hexagonal La3ScGe3(11-20) slab (P-6m2, hexagonal), 4.7 Å thick film by vdW-DF2 => work function 2.48 eV
cubic BaCaZr2O6 (Fm-3m, cubic) by GGA-PBE => Hill-averaged shear modulus GH 88.65 GPa, Hill-averaged Young's modulus 222.9 GPa, largest normal-mode wavenumber at the simulation cell's Brillouin-zone center 812.0 1/cm, Poisson's ratio (Voigt–Reuss–Hill average) 0.257, polycrystalline longitudinal elastic wave velocity vl 7.248 km s⁻¹, polycrystalline transverse sound velocity 4.144 km s⁻¹
orthorhombic In2GaP2As(100) slab (Imm2, orthorhombic), 8.3 Å thick film by GGA-PBE => γ_surf 0.55 J m⁻²
cubic ZnTe(110) slab (F-43m, cubic), 6.6 Å thick film by bond-order (force field) => γ_surf 0.74 J m⁻²; vs experimental value: surface energy 0.56 J/m² ((110) face, fracture energy, fracture experiments)
monoclinic SnSiO4 (P21, monoclinic) by SevenNet-0+D3(BJ) (machine-learned potential) (remark: doubtful: it relaxed to a cell whose proportions differ from the given one's by over 8%) => E_f -2.13 eV/atom
cubic GeNiSi(110) slab (F-43m, cubic), 3.9 Å thick film by GGA-PBEsol => ⟨dNN⟩ 2.321 Å, extent of the slab's atomic coordinates along the surface normal 2.142 Å, min. internuclear distance 2.281 Å
B20 NiSi (P213), (001) surface, 6.7 Å film by r²SCAN => γ_surf 0.96 J m⁻²
trigonal Hf3Se4Te2 (P-3m1, trigonal), Br_Te, 1/8 substitution by PBE+D3(BJ) => density of states N(E) averaged over approximately EF ± 0.4 eV 0.197 states/eV per atom
PtNiGeSi, (110) thin film, film thickness ca. 7 Å, Miller indices {110} referred to the underlying tetragonal lattice by GGA-PBE (remark: doubtful) => density of states N(E) averaged over approximately EF ± 0.2 eV 0.305 states/eV per atom
hexagonal AlVC2 (P63mc, hexagonal), C_i⁰, 32 atoms per supercell by GGA-PBEsol (remark: doubtful) => net spin magnetic moment per cell 0.095 μ_B
TaNbC2 (P4/mmm) by PET-MAD-S 1.6 (machine-learned potential) => volume per atom 11.2 Å³ per atom
monoclinic As4S3Se3 (Cm, monoclinic), two-dimensional crystal, thickness of 2 layers by PBE0@PBE (remark: doubtful) => electron affinity (EA) 3.68 eV
Mo4SSe7 (P3m1), W substituting for Mo (site 2 of 4), 1 in 12 by rev-vdW-DF2 => computed widest DOS gap near the Fermi level EF 0.654 eV, computed energy gap between occupied and unoccupied states 0.654 eV
gamma-Ni(111) slab, 4.0 Å thick film by AM05 => γ_surf 2.67 J m⁻²; vs experimental value: Ni (Fm-3m): mean surface energy 1.86 J/m² (in ultra high vacuum or helium)
rhombohedral Ge2STe (R3m, rhombohedral), N_S, 25% N-doped by rev-vdW-DF2 => cell parameter a 3.986 Å, c lattice constant 20.44 Å, mean dopant-site bond length (CN = 3) 1.956 Å, relative change in volume per atom -1.703 %
bcc Nb by GGA-PBE (remark: doubtful) => density of states N(E) averaged over approximately EF ± 0.4 eV 1.400 states/eV per atom